- dimerized Si0.5Ge0.5(100)-(2×1) with all dimer atoms singly capped by fluorine, etch step (*Ge)(*GeF)(*Si)SiF + H(g) → (*GeF)(*Si)SiHF + *Ge• (H• breaking the Si-Ge back bond, from the Si side), at a site with one Si that starts bonded to F at 1.59, Si at 2.35, Ge at 2.39 and Ge at 2.47 Å, whose 2.39 Å bond breaks, 1.22 nm² cell: RPBE//r2SCAN+rVV10 (remark: not checked against measurements; one random arrangement of the alloy) product energy minus the sum of the isolated reactant energies -1.10 eV
- *SiBr3N(CH3)2 → *N(CH3)2 + *SiBr3 on the Si-terminated (110) facet of Mo5Si3: RPBE//rev-vdW-DF2 (remark: not checked against measurements) energy change of the surface reaction, each species adsorbed on its own -0.31 eV
- splitting of Rh acetylacetonate, Rh(acac)*, into Rh* and acac* on Rh(100), acac: acetylacetonate: RPBE//rev-vdW-DF2 (remark: this method puts whole depositions too far uphill) energy change of the surface reaction, each species adsorbed on its own -0.04 eV
- (110) surface of germanium with one F atop every top-layer Ge atom, etch step H(g) → H (on its neighbour Ge), with the surface's Ge-Ge parted (the first reaction of H• near the Ge-Ge chain bond of (*Ge)(*GeF)2GeF), 1.36 nm² slab cell: RPBE//r2SCAN+rVV10 (remark: not checked against measurements) reaction energy with the separated reactants as the zero of energy -1.29 eV